Calculated properties

At the PBEsol+DMFT level, YCu2O4 in No. 15 shows a max. long-lived d moment (PM state) of 0.326 μB and a largest instantaneous d-electron local moment of 0.864 μB.
According to PBEsol+DMFT, atokite (Pd3Sn) has a max. long-lived d moment (PM state) of 0.009 μB and a largest instantaneous d-electron local moment of 0.675 μB.